Computed values

With r2SCAN, we obtain for a neutral As vacancy (site 2 of 6) in In2GaAl3As6 (P3m1) (36-atom cell) (remark: doubtful) a total spin moment ms of the cell of 0.333 μ_B and a largest atomic spin magnetic moment of 0.037 μ_B. Calculations on Ir_Rh in Rh2CuGe (Fm-3m, cubic) (1 of 16 replaced) with PET-OMat-S (machine-learned potential) yield an energy of substitution of 0.55 eV. Calculations on Nb_Ti (site 1 of 2) in Ti2Ir2Co2GaAl (P-4m2, tetragonal) (1 of 8 replaced) with SevenNet-l3i5 (machine-learned potential) yield an energy of substitution of 1.14 eV. Calculations on Si_Al in Co3PtAl4 (P4/mmm, tetragonal) (1 of 16 replaced) with BEEF-vdW yield a mean density of states in a window of roughly ±0.4 eV centred on EF of 0.487 states/eV per atom. Calculations on neutral Ag_La (17-fold site) in La3Ag5Zn6 (C2/m, monoclinic) (28-atom supercell) with r2SCAN+D4 yield a mean density of states in a window of roughly ±0.4 eV centred on EF of 0.491 states/eV per atom. Calculations on Ta5Ru (P4/mmm, tetragonal) with rev-vdW-DF2 yield a mean density of states in a window of roughly ±0.2 eV centred on EF of 0.725 states/eV per atom. With r2SCAN+SOC, we obtain for a neutral Rh vacancy (next to 8 Ir and 4 Rh) in Ir5Rh3 (Cmmm) (32-atom cell) a mean density of states in a window of roughly ±0.4 eV centred on EF of 1.038 states/eV per atom. Calculations on α-HoSF with HSE12s yield a net magnetic moment μ of 1.33 μB per atom. Calculations on a MgWRh2(110) slab (P4/mmm, tetragonal) (8.1-Å-thick slab) with PBEsol yield a work function Φ of 4.60 eV. Calculations on a Sc3Rh2In3(10-10) slab (P-62m, hexagonal) (19.2-Å-thick slab) with HISS (remark: doubtful) yield a mean density of states in a window of roughly ±0.2 eV centred on EF of 0.433 states/eV per atom. With PBEsol, we obtain for a (101)-oriented film of Mg2Pt4Pd2B (roughly 9 Å in thickness, corresponding to a {111} face of the cubic parent) a work function Φ of 5.10 eV. With HSE06, we obtain for BaCaO2 (P4/mmm, tetragonal) a G_Hill of 49.31 GPa, a VRH Young's modulus of 124.7 GPa, an energy relative to the composition-weighted average of BaO and CaO in their Fm-3m forms of 193.7 meV/atom, a ν_VRH of 0.265, an aggregate compressional wave velocity VP of 5.642 km/s and a polycrystalline transverse sound velocity of 3.191 km/s. Calculations on a neutral Ta vacancy in TaNiSi (P-62m) (27-atom cell, from the pure elements) with PBEsol yield a defect formation energy of 1.53 eV. Calculations on a La2WN4(010) slab (Fddd, orthorhombic) (5.3-Å-thick slab) with HSE06 yield a theoretical VBM–CBM gap of 2.26 eV. With rMS-RPBEl, we obtain for an YAlSi(10-10) slab (P-62m, hexagonal) (12.1-Å-thick slab) (remark: doubtful: it includes the strain energy of another functional's geometry) a surface energy σ of 1.16 J/m². Calculations on ThTa2O7 (P-1, triclinic) with r2SCAN yield an a-axis lattice constant of 3.887 angstrom, a unit-cell edge length b of 7.983 angstrom and a length of lattice vector c of 8.356 angstrom. With PBEsol, we obtain for NiCu4Al5 (P4/mmm, tetragonal) a bulk modulus of 140 GPa. With r2SCAN, we obtain for neutral V_Ge (site 2 of 6) in Sn5Ge6Si5 (P1, triclinic) (32-atom supercell) a theoretical HOMO-LUMO gap of 0.000 eV. Calculations on a neutral Ga vacancy (3-fold site) in Ga2Al4N3P3 (Cm) (24-atom cell) with PBEsol (remark: doubtful) yield a theoretical max. energy gap near EF of 0.560 eV. Calculations on Ag_Cd in cubic RbCdF3 (Pm-3m, cubic) (1 of 7 replaced) with WC yield a total spin moment ms of the cell of 1 μ_B and a largest atomic spin magnetic moment of 0.523 μ_B. Calculations on a Heusler MnRu2Ga(110) slab (4.2-Å-thick slab) with r2SCAN (remark: not the ground state; doubtful) yield a work function Φ of 4.43 eV. With Stillinger-Weber (force field), we obtain for Cd4HgSe5 (R3m, rhombohedral) an elastic stiffness coefficient c44 of 25.83 GPa, a ν_VRH of 0.273, an aggregate compressional wave velocity VP of 3.816 km/s, a polycrystalline transverse sound velocity of 2.131 km/s and a θD^el of 233.2 K. With PBEsol, we obtain for GaGeSb (R-3m, rhombohedral) a mean density of states in a window of roughly ±0.4 eV centred on EF of 0.132 states/eV per atom. Calculations on In3Bi2SbS6 (Cm, monoclinic) with r2SCAN+rVV10+SOC (remark: doubtful) yield a direction-averaged hole mass mh (harmonic mean) of 0.230 m_0. With HSE06, we obtain for a (100)-oriented film of TaV5C4 (slab thickness of about 12 Å, surface indexed in the ordered cell) a mean density of states in a window of roughly ±0.2 eV centred on EF of 0.465 states/eV per atom. With r2SCAN+D3(BJ), we obtain for neutral V_F (site 2 of 3) in PtInF6 (P-1, triclinic) (32-atom supercell) (remark: doubtful: the average over energy may be far from the value at the Fermi level itself, and can even change the other way) a mean density of states in a window of roughly ±0.4 eV centred on EF of 0.193 states/eV per atom. Calculations on a neutral Ag vacancy in Ag2SnSiTe4 (Fmm2) (32-atom cell, from the pure elements) with PBEsol yield a defect formation energy of 0.06 eV. Calculations on a Mg3Hf3Zr(0001) slab (P63/m, hexagonal) (9.9-Å-thick slab) with r2SCAN+SOC yield a surface energy σ of 1.38 J/m². With PBEsol, we obtain for a MnCo4Ni8(100) slab (C2/m, monoclinic) (11.7-Å-thick slab) a net magnetic moment μ of 1.19 μB per atom. With r2SCAN, we obtain for Ag4Sb3AsSe4 (Pm, monoclinic) an average volume per atom of 28.5 Å^3/atom. With r2SCAN+SOC, we obtain for a LaZnAsN(11-20) slab (R3m, rhombohedral) (4.0-Å-thick slab) a mean density of states in a window of roughly ±0.2 eV centred on EF of 0.953 states/eV per atom. With HISS, we obtain for a TaW3Mo4(010) slab (Immm, orthorhombic) (11.2-Å-thick slab) (remark: doubtful: it includes the strain energy of another functional's geometry) a surface energy σ of 3.69 J/m².